At the r2SCAN+D3(BJ) level, Se (space group No. 152) (uniaxial strain ∥ [11-20]: -2%) (remark: doubtful: it relaxed to a cell whose proportions differ from the given one's by over 8%) shows a hole conductivity effective mass (directional harmonic mean) of 0.362 m0, a strain-induced change in total energy of 0.575 meV atom⁻¹ and a uniaxial stress (tension positive) of -0.255 GPa. In the lab, unstrained Se (trigonal, P3121) shows a hole mass of 1.4 m_e (density-of-states).
According to DFT-PBE, Ti₅ZrN₄O₆ (space group No. 8) has a hole conductivity effective mass (directional harmonic mean) of 0.885 m0.
At the DFT (LDA) level, Al₃ScN₄ (space group No. 221) shows a hole conductivity effective mass (directional harmonic mean) of 0.424 m0.
According to DFT-PBEsol, KRb₂AsF₆ (space group No. 225) has a hole conductivity effective mass (directional harmonic mean) of 1.919 m0.
According to DFT-r2SCAN, Al₂Ga₂SbPAs₂ (space group No. 39) has a hole conductivity effective mass (directional harmonic mean) of 0.206 m0.
According to WC, AlIn₃P₄ (space group No. 215) (ε_biax = -2.4% in the (001) plane) has a hole conductivity effective mass (directional harmonic mean) of 0.238 m0, a strain-induced change in total energy of 9.240 meV atom⁻¹ and a mean biaxial stress (tension positive) of -2.511 GPa.
According to DFT-PBE, ZrAl₂SrO₆ (space group No. 123) has a hole conductivity effective mass (directional harmonic mean) of 0.798 m0, a Voigt–Reuss–Hill shear modulus of 131.8 GPa, an isotropic Young's modulus in the Voigt–Reuss–Hill (VRH) scheme of 321.6 GPa, a stiffness matrix element C11 of 345.0 GPa and a stiffness matrix element C12 of 132.9 GPa.
At the DFT-PBEsol level, Pb₅STe₄ (space group No. 139) (ε_biax = +2% in the (001) plane) (remark: doubtful) shows a hole conductivity effective mass (directional harmonic mean) of 0.124 m0.
At the DFT-PBEsol level, GaAlScN₃ (space group No. 8) (remark: doubtful) shows a hole conductivity effective mass (directional harmonic mean) of 2.409 m0.
At the r2SCAN+rVV10 level, anatase (TiO₂) (ε_biax = -3% in the (110) plane) (remark: doubtful) shows a hole conductivity effective mass (directional harmonic mean) of 1.391 m0. Measurements on unstrained TiO2 (anatase, I41/amd) find a hole mass of 0.8 m_e.
According to DFT-PBEsol, NbTaO₅ (space group No. 6) (ε_biax = +2% in the (001) plane) (remark: doubtful) has a hole conductivity effective mass (directional harmonic mean) of 2.211 m0 and a strain-induced change in total energy of 15.46 meV atom⁻¹.
At the PBE+D3(BJ) level, demicheleite-(Br) (BiSBr) (remark: doubtful) shows a hole conductivity effective mass (directional harmonic mean) of 0.853 m0.